r²SCAN+rVV10 gives the reaction Si-N + H2O → Si-OH + H-N of one molecule with one Si-N bond in non-crystalline SiOCN with 11 atom % H (represented by Si₄₀O₄₀N₁₈C₁₀H₁₄) (at one 1.75 Å bond picked for a low product, with the attacked Si bonded to 2 O and 2 N, and the leaving N to 3 Si at angles of 125° and 126° to the bond, in the product) (remark: the glass is a bond-switching model) a net atomic charge on the attacked Si (Bader) of 3.22 e, a Bader charge on the leaving N atom of -2.02 e, an AIM charge on the oxygen atom from the reactant molecule of -1.52 e and a QTAIM charge of the transferred H atom of 0.48 e. r²SCAN+rVV10 gives the reaction Si-O + H2O → Si-OH + H-O of one molecule with one Si-O bond in non-crystalline La₂Si₂O₇ (at one 1.6 Å bond picked as typical, with the attacked Si bonded to 4 O, and the leaving O to 1 Si and 2 La at angles of 124° and 134° to the bond, before the molecule comes) (remark: a learned potential made the glass) a net atomic charge on the attacked Si (Bader) of 3.22 e and a Bader charge on the leaving O atom of -1.55 e. r²SCAN+rVV10 predicts that the reaction Si-C + HF → Si-F + H-C of one molecule with one Si-C bond in non-crystalline SiCN hydrogenated to 39 at.% H (cell formula Si₃₆N₂₂C₂₈H₅₄) (one representative 1.89 Å Si–C bond, first shell of attacked Si: 3 N + 1 C, of leaving C: 2 H + 2 Si at 107°, 110° and 115° from the bond, values for the reacted structure) (remark: the glass is a bond-switching model) has a net atomic charge on the attacked Si (Bader) of 3.13 e, a Bader charge on the leaving C atom of -0.64 e, an AIM charge on the fluorine atom from the reactant molecule of -0.87 e and a QTAIM charge of the transferred H atom of 0.00 e. r²SCAN+rVV10 gives the reaction Si-N + NH3 → Si-NH2 + H-N of one molecule with one Si-N bond in amorphous Hf2Si2O5N2 (at one 1.78 Å bond picked for a low transition state, with the attacked Si bonded to 2 O and 2 N, and the leaving N to 1 Si and 3 Hf at angles of 98°, 112° and 136° to the bond, at the transition state) (remark: a learned potential made the glass; the highest of 2 saddles; a higher saddle may lie on the way) a net atomic charge on the attacked Si (Bader) of 3.15 e, a Bader charge on the leaving N atom of -1.88 e, an AIM charge on the nitrogen atom from the reactant molecule of -1.45 e and a QTAIM charge of the transferred H atom of 0.50 e.